Simulation summary

CaMgGe [Pnma, #62]
functional: r2SCAN shifted to the HSE06 gap
a-axis refractive index at 589 nm: 5.79
nb(589 nm): 4.64
n (E ∥ c, λ = 589 nm): 5.52

Cs3NaCu2Cl6 [P-3m1, #164]
functional: r2SCAN+rVV10 shifted to the HSE06 gap
ordinary index no at 589 nm (E ⊥ c): 1.61
n (E ∥ c, λ = 589 nm): 1.58

CaNTe [P21/c, #14]
functional: r2SCAN+rVV10 shifted to the HSE06 gap
refractive index n at 589 nm for polarisation normal to (100): 2.30
nb(589 nm): 2.39
n (E ∥ c, λ = 589 nm): 2.45

Fr2PBr5 [I4mm, #107]
functional: r2SCAN+rVV10 shifted to the HSE06 gap
ordinary index no at 589 nm (E ⊥ c): 2.18
n (E ∥ c, λ = 589 nm): 1.87

CsAgPdF6 [P312, #149]
functional: r2SCAN shifted to the HSE06 gap
ordinary index no at 589 nm (E ⊥ c): 1.78
n (E ∥ c, λ = 589 nm): 1.58

CaMgCo2F8 [Cmmm, #65]
functional: r2SCAN+U shifted to the HSE06 gap
a-axis refractive index at 589 nm: 1.47
nb(589 nm): 1.47
n (E ∥ c, λ = 589 nm): 1.49

HoCrTeO6 [P-31c, #163]
functional: r2SCAN+U shifted to the HSE06 gap
ordinary index no at 589 nm (E ⊥ c): 2.00
n (E ∥ c, λ = 589 nm): 1.91

K2Ta3Cl9 [C2/m, #12]
functional: r2SCAN+rVV10 shifted to the HSE06 gap
index of refraction at 589 nm along a principal axis tilted 15° from a: 3.49
nb(589 nm): 3.51
refractive index at 589 nm at 11° to the c axis: 3.95